[HSE06 on r2SCAN geometries] amorphous In-Ga-O with In:Ga = 1:1, In atom (neighbours O at 2.07, 2.13, 2.14, 2.31, 2.40 and 2.44 Å; nearest metal In at 3.11 Å; 4.79 Å from the defect) at an O vacancy (charge +1; the missing O was bonded to 3 In; nearest metals In at 2.0 Å, In at 2.0 Å, In at 2.4 Å, Ga at 3.2 Å and In at 3.5 Å) (remark: a learned potential made the glass; this form is never the stable one in HSE06): net s spin on the atom (in its PAW sphere) = 0.004 electrons, net p spin on the atom (in its PAW sphere) = 0.003 electrons, net d spin on the atom (in its PAW sphere) = 0.001 electrons
[dielectric-dependent range-separated hybrid r2SCAN] Sn_Si in free-standing monolayer WSi₂N₄ (remark: such values missed their lab check): transition level above valence band (0/-1) = 1.11 eV, transition level below conduction band (0/-1) = 2.15 eV, transition level relative to the vacuum level (0/-1) = -4.68 eV
[scalar-relativistic CCSD(T)] two-atom system of uncharged Li and Tl in free space, ΔE = E_pair − ΣE_atom, lowest electronic state identified (remark: not checked against measurements; lacks spin-orbit coupling, which matters here): interaction energy (2.2 Å apart) = -0.002 eV, interaction energy (2.4 Å apart) = -0.489 eV
[optB88-vdW//rev-vdW-DF2] the reaction HCl* → Cl* + H* on Si-terminated CoSi2(111) precovered with 5.4 SiCl per nm², 1.12 nm² cell (remark: the same calculation in rev-vdW-DF2 missed its lab check on clean surfaces' barriers): activation barrier from the adsorbed reactant = 0.31 eV, reverse activation barrier from the separately adsorbed products = 0.86 eV, energy of the transition state relative to the gas-phase reactant = -0.05 eV, energy of the transition state less that on the clean surface, both relative to the gas = -0.07 eV
[r2SCAN] amorphous phase of In-Ga-Zn-O with 2:2:1 cation stoichiometry, O atom (bonded to 2 In and 1 Ga; 3.16 Å from the defect) at interstitial H (charge -1; as a hydroxyl; nearest metals Ga at 2.5 Å, In at 2.7 Å, Ga at 3.2 Å, In at 3.2 Å and Ga at 3.5 Å) (remark: such values missed their lab check; a learned potential made the glass; it may ionize in a larger cell; metals trap two of the electrons, and in HSE06 such forms are almost never as stable as charge +1; includes a lasting rearrangement of the glass): quadrupole coupling C_Q of ¹⁷O = 4.97 MHz, field-gradient asymmetry η = 0.86
[transition-state theory with Eckart tunneling on r2SCAN-D4//ωB97X-D3(BJ)] gas-phase reaction CH3C(O)OH + Si(OCH3)(OSiH3)3 → Si(OH)(OSiH3)3 + CH3OC(CH3)O, second reactant: a molecular model of a methoxy group; surface modeled: silica (remark: not checked against measurements): log10 of the rate constant in cm³ molecule⁻¹ s⁻¹ (100 °C, high-pressure limit) = -46.9, log10 of the rate constant in cm³ molecule⁻¹ s⁻¹ (200 °C, high-pressure limit) = -40.4, log10 of the rate constant in cm³ molecule⁻¹ s⁻¹ (300 °C, high-pressure limit) = -36.1, log10 of the rate constant in cm³ molecule⁻¹ s⁻¹ (400 °C, high-pressure limit) = -33.1
[PBE0-D3(BJ)//ωB97X-D3(BJ)] gas-phase dissociative ionization e⁻ + SiCl(OMe)2 → SiCl(OMe) + OCH3⁺ (rearranged) + 2 e⁻ (remark: not checked against measurements): thermochemical threshold energy at 0 K = 10.18 eV
[r2SCAN] amorphous InGaZnO₄ quenched at 270 K/ps, Zn atom (bonded to 4 O; 3.89 Å from the defect) at an O vacancy holding one H (charge -1; as H on metal; the missing O was bonded to 2 In, 1 Ga and 1 Zn; nearest metals Ga at 1.8 Å, Zn at 1.9 Å, In at 2.3 Å, In at 3.5 Å and In at 3.6 Å) (remark: not checked against measurements; a learned potential made the glass; metals trap two of the electrons, and in HSE06 such forms are almost never as stable as charge +1; includes a lasting rearrangement of the glass; without the cell's charged background, about 0.2 eV higher per unit of positive charge; with the core hole its sign may differ): initial-state Zn 1s binding-energy shift (relative to its element's mean in the defect-free film) = -0.21 eV, initial-state Zn 1s binding-energy shift (relative to the same atom without the defect) = 0.02 eV
[r2SCAN on HSE06 geometries] 4H-carborundum, vacancy-titanium pair (V(C)–Ti(Si)), 4H polytype, charge -1, spin 1/2, on the hexagonal site of C and the quasi-cubic site of Si, about Cs symmetry, nucleus: C with 4 Si at 1.88 to 1.93 Å, 3.42 Å from the atom with the most spin, mean of 2 alike (remark: in a test radical the isotropic part was over 25% off the all-electron value): isotropic ¹³C hyperfine coupling a = 53.1 MHz, axial ¹³C hyperfine coupling b (A∥ = a + 2b) = 5.98 MHz
[DD-PBE0] V_OH defect (one H inside an O vacancy) in a-In-Ga-Zn-O with In:Ga:Zn = 2:1:3, at EF = E_CBM, against ½O₂ and ½H₂ (remark: a learned potential made the glass; not checked against measurements): standard deviation over sites of the formation energy (charge +1) = 0.40 eV
[harmonic transition-state theory on RPBE//rev-vdW-DF2] reaction Al(CH3)(Cp)* → Al(CH3)* + (Cp)* on Al-terminated Al3Ta(110) (remark: the saddle has no imaginary mode on a rigid slab): log10 of the forward rate constant in s⁻¹ (200 °C) = 10.5, log10 of the forward rate constant in s⁻¹ (300 °C) = 10.9, log10 of the forward rate constant in s⁻¹ (400 °C) = 11.2, log10 of the backward rate constant in s⁻¹ (300 °C, per site at unit coverages) = 9.0
[r2SCAN] amorphous In-Ga-O with In:Ga = 3:1, O atom (bonded to 1 In and 2 Ga; 3.41 Å from the defect) at an O vacancy holding two H (charge 0; as two H on metals; the missing O was bonded to 1 In and 2 Ga; nearest metals Ga at 1.9 Å, Ga at 2.0 Å, In at 2.3 Å, In at 3.2 Å and Ga at 3.2 Å) (remark: not checked against measurements; a learned potential made the glass; with the core hole its sign may differ): initial-state O 1s binding-energy shift (relative to its element's mean in the defect-free film) = -0.35 eV, initial-state O 1s binding-energy shift (relative to the same atom without the defect) = -0.06 eV
[harmonic transition-state theory on optB88-vdW//rev-vdW-DF2] H-transfer step from adsorbed CHCHCHCHC to the Ir(111) surface, CHCHCHCHC* → CCHCHCHC* + H* (remark: the same calculation in rev-vdW-DF2 missed its lab check on barriers): log10 of the forward rate constant in s⁻¹ (200 °C) = 8.8, log10 of the forward rate constant in s⁻¹ (300 °C) = 9.7, log10 of the forward rate constant in s⁻¹ (400 °C) = 10.3, log10 of the backward rate constant in s⁻¹ (300 °C, per site at unit coverages) = 5.7
[CCSD(T) with measured sublimation enthalpies] reaction Rh(cod)Cp(g) + 69/2 O3(g) → Rh(s) + 13 CO2(g) + 69/2 O2(g) + 17/2 H2O(g), cod: 1,5-cyclooctadiene: reaction enthalpy at 298 K = -128.09 eV
[CCSD(T)//ωB97X-D3(BJ)] gaseous GaFI2, name: fluorodiiodogallium: vertical ionization energy = 10.03 eV
[RPBE//rev-vdW-DF2] reaction MoH2Cp2* + O* → MoH2(cyclo[CCHCHCHCH])(Cp)* + OH* on Mo(321) (remark: a much lower path may exist): activation barrier from the separately adsorbed reactants = 1.73 eV